Within r²SCAN-D4/SMD//B3LYP-D4, the aqueous cleavage of the Ge-Ge bond of Ge(GeH3)(SiH3)(OH)-GeH3 (a cluster model of SiGe) by OH⁻ (3 further explicit waters, etchant at 1 mol/L, associative path) (remark: this method missed its lab check) is found to have a Gibbs energy of the reactant complex relative to the separated reactants (25 °C) of 4.7 kJ/mol, a Gibbs energy of the first transition state relative to the separated reactants (Ge-O forms and H transfer, 25 °C) of 28.7 kJ/mol, a Gibbs energy of the first intermediate relative to the separated reactants (adduct, 25 °C) of 32.7 kJ/mol, a Gibbs energy of the second transition state relative to the separated reactants (Ge-Ge breaks, 25 °C) of 66.7 kJ/mol, a Gibbs energy of the second intermediate relative to the separated reactants (with the bond broken and a new group on the center, 25 °C) of 55.5 kJ/mol and a Gibbs energy of the third transition state relative to the separated reactants (H transfer, 25 °C) of 67.4 kJ/mol.
the aqueous cleavage of the Si-N bond of SiF3-N(SiH3)2 (a cluster model of silicon nitride) by F⁻ (3 further explicit waters, etchant at 1 mol/L, associative path) was studied in ωB97M-V/SMD//B3LYP-D4 (remark: this method missed its lab check), where its Gibbs energy of the reactant complex relative to the separated reactants (25 °C) equals 37.7 kJ/mol, its Gibbs energy of the first intermediate relative to the separated reactants (adduct, 25 °C) equals -31.2 kJ/mol, its Gibbs energy of the second transition state relative to the separated reactants (Si-O forms, 25 °C) equals -11.2 kJ/mol, its Gibbs energy of the second intermediate relative to the separated reactants (adduct, 25 °C) equals -18.5 kJ/mol, its Gibbs energy of the third transition state relative to the separated reactants (3 H transfers, 25 °C) equals 29.7 kJ/mol and its Gibbs energy of the third intermediate relative to the separated reactants (adduct, 25 °C) equals -34.2 kJ/mol.
the Ge(SiH₃)(OH)₂-SiH₃ + HO₂⁻ reaction in aqueous solution (Ge–Si bond oxidation, SiGe cluster model) (extra explicit H2O: 3, etchant: 1 mol/L, reaction type: multistep oxidation) was studied in ωB97M-V/SMD//B3LYP-D4 (remark: this method missed its lab check), where its Gibbs energy of the reactant complex relative to the separated reactants (25 °C) equals 20.9 kJ/mol, its Gibbs energy of the first intermediate relative to the separated reactants (adduct, 25 °C) equals 6.0 kJ/mol, its Gibbs energy of the second transition state relative to the separated reactants (Si-O forms and Ge-O breaks, 25 °C) equals 21.5 kJ/mol, its Gibbs energy of the second intermediate relative to the separated reactants (with the bond whole, 25 °C) equals 4.3 kJ/mol, its Gibbs energy of the third transition state relative to the separated reactants (Ge-Si breaks, 25 °C) equals 12.0 kJ/mol and its Gibbs energy of the third intermediate relative to the separated reactants (with the bond broken and nothing in its place, 25 °C) equals -16.3 kJ/mol.
aqueous-phase water attack on the phosphosilicate glass (PSG) model cluster SiF₃-OPO(OH)₂ with rupture of the Si–O bond (microsolvated by 3 additional waters, in pure water, associative channel) was studied in r²SCAN-D4/SMD//B3LYP-D4 (remark: this method missed its lab check), where its Gibbs energy of the reactant complex relative to the separated reactants (25 °C) equals -26.8 kJ/mol, its Gibbs energy of the first transition state relative to the separated reactants (Si-O forms, 25 °C) equals -10.6 kJ/mol, its Gibbs energy of the first intermediate relative to the separated reactants (adduct, 25 °C) equals -35.6 kJ/mol, its Gibbs energy of the second transition state relative to the separated reactants (H transfer, 25 °C) equals -32.8 kJ/mol, its Gibbs energy of the second intermediate relative to the separated reactants (adduct, 25 °C) equals -46.7 kJ/mol and its Gibbs energy of the third transition state relative to the separated reactants (Si-O breaks, 25 °C) equals -28.9 kJ/mol.
Within DLPNO-CCSD(T)/CBS//B3LYP-D4 plus ωB97M-V/SMD solvation, the aqueous cleavage of the Si-C bond of Si(OH)3-CH2SiH3 (a cluster model of SiC or SiCO) by acid hydrolysis with H3O⁺ (1 further explicit water, etchant at 1 mol/L, dissociative path) (remark: this method missed its lab check; with so few waters the separated reactants lie too high, so the etchant seems too reactive) is found to have a Gibbs energy of the reactant complex relative to the separated reactants (25 °C) of 22.3 kJ/mol, a Gibbs energy of the first transition state relative to the separated reactants (H transfer, 25 °C) of 156.6 kJ/mol, a Gibbs energy of the first intermediate relative to the separated reactants (with the bond whole, 25 °C) of 124.6 kJ/mol, a Gibbs energy of the second intermediate relative to the separated reactants (with the bond broken and nothing in its place, 25 °C) of 100.9 kJ/mol and a Gibbs energy of the product complex relative to the separated reactants (25 °C) of -33.9 kJ/mol.
Si–N bond rupture upon H₂SO₄ attack on the silicon nitride model compound Si(OH)₃-NH₂ in aqueous media (associative route in 1 M pre-associated etchant with 3 extra explicit solvent waters) was studied in ωB97M-V/C-PCM//B3LYP-D4 (remark: this method missed its lab check), where its Gibbs energy of the reactant complex relative to the separated reactants (25 °C) equals -18.7 kJ/mol, its Gibbs energy of the intermediate relative to the separated reactants (adduct, 25 °C) equals -36.0 kJ/mol, its Gibbs energy of the second transition state relative to the separated reactants (Si-N breaks and 2 H transfers, 25 °C) equals -20.7 kJ/mol and its Gibbs energy of the product complex relative to the separated reactants (25 °C) equals -96.3 kJ/mol.
Within LC-ωPBE-D3(BJ)/SMD//B3LYP-D4, the rupture of the Si–N linkage upon HF₂⁻ attack on Si(NH₂)₂F–NHSiH₃ (a molecular model of silicon nitride) in aqueous media (6 extra explicit H2O, [etchant] = 1 M, associative pathway) (remark: this method missed its lab check) is found to have a Gibbs energy of the reactant complex relative to the separated reactants (25 °C) of 23.4 kJ/mol, a Gibbs energy of the first transition state relative to the separated reactants (Si-F forms, 25 °C) of 35.9 kJ/mol, a Gibbs energy of the first intermediate relative to the separated reactants (adduct, 25 °C) of -28.4 kJ/mol, a Gibbs energy of the second intermediate relative to the separated reactants (adduct, 25 °C) of 15.3 kJ/mol, a Gibbs energy of the third transition state relative to the separated reactants (H transfer, 25 °C) of 21.5 kJ/mol and a Gibbs energy of the third intermediate relative to the separated reactants (adduct, 25 °C) of -0.5 kJ/mol.
the aqueous-phase peracetic acid oxidation of the Si-Ge bond in a Si(GeH₃)₃-GeH₃ cluster representing SiGe (one-step oxidation pathway at c_etchant = 1 M, model with 3 additional explicit H₂O) was studied in PBE0-D3(BJ)/SMD//B3LYP-D4 (remark: this method missed its lab check), where its Gibbs energy of the reactant complex relative to the separated reactants (25 °C) equals 19.2 kJ/mol, its Gibbs energy of the transition state relative to the separated reactants (Si-O forms, Ge-O forms, Si-Ge breaks, O-O breaks and H transfer, 25 °C) equals 118.4 kJ/mol and its Gibbs energy of the product complex relative to the separated reactants (25 °C) equals -359.6 kJ/mol.